At the DFT-r2SCAN level, ordered W0.5Mo0.5Pt2 (space group P4/mmm, no. 123) (uniaxially strained by +0.8% along [001]) (remark: without LO-TO splitting) shows a highest zone-center phonon of 230 cm⁻¹.
At the PET-OMat-S (machine-learned potential) level, Rb2CrBr4 (space group I4/mmm) shows a shear modulus (Hill average) of 7.02 GPa, a Young's modulus (Hill average) of 18.39 GPa, an elastic constant C11 of 30.29 GPa, an elastic constant C12 of 9.02 GPa, an elastic constant C13 of 9.11 GPa and an elastic constant C33 of 29.63 GPa.